Q: What does HSE06 give for LiVO3 (R-3)?
A: The mean atomic volume is 9.7 A^3/atom.

Task: estimate the PBEsol+D3(BJ) result for Ga₂Li₂S₃Te (C2, monoclinic).
Answer: mean atomic volume 21.2 A^3/atom

Q: What does PET-OMat-S (machine-learned potential) give for P₄Pb₂SiSn (I-4, tetragonal)?
A: The mean atomic volume is 25.8 A^3/atom.

Q: What does r²SCAN give for Se₃Te₅Zn₈ (P3m1, trigonal)?
A: The mean atomic volume is 26.4 A^3/atom.

Task: estimate the PET-OMat-S (machine-learned potential) result for CGe₂Si₇ (Imm2, orthorhombic).
Answer: mean atomic volume 18.8 A^3/atom

Q: What does r2SCAN+rVV10 give for SnZnSe2 (P63mc)?
A: The mean atomic volume is 27.4 A^3/atom.

Task: estimate the PBEsol result for FePb₂Rh₄Zn (P4/mmm, tetragonal).
Answer: mean atomic volume 15.5 A^3/atom

Task: estimate the CHGNet 0.3.0 (machine-learned potential) result for CuF₆Mo (P-3, trigonal).
Answer: mean atomic volume 14.3 A^3/atom